Simulation summary

According to r2SCAN, tetragonal SiTiZr (space group No. 139) has a volume of 17.6 Å³ per atom. At the PBEsol level, monoclinic Ge₅O₁₂Si (space group No. 8) shows a volume of 14.8 Å³ per atom.